With r2SCAN+rVV10, we obtain for the etch step (*O)SiF3 + H2O(g) → *OH + SiF3(OH)(g) (H2O breaking the last Si-O back bond; once the site has reacted with 2 HF) on a-SiO2 (4.1 F/nm²) (surface Si with pre-reaction bonds to F of 1.56, 1.57 and 1.57 Å and to O of 1.60 Å, of which the 1.60 Å one breaks, lateral cell area 1.45 nm²) (remark: one patch of a glass that a learned potential made; one site of one small amorphous model; the surface is metastable, as it has a lower form) a change in outward dipole moment per cell from the initial surface to the transition state of 0.31 e Å and a Δμ per cell along the outward normal (final minus initial surface, any gaseous product removed) of 0.16 e Å.
Calculations on the reaction Br* + H* → HBr(g) (recombinative desorption) at facing atoms of two dimer rows (Si-Br and Si-H) on otherwise hydrogen-covered, 2×1-reconstructed (001) surface of silicon (cell area 2.36 nm²) with r2SCAN+rVV10 yield a Δμz per cell (z outward, surface after the step minus surface before, any gaseous product removed) of 0.12 e Å.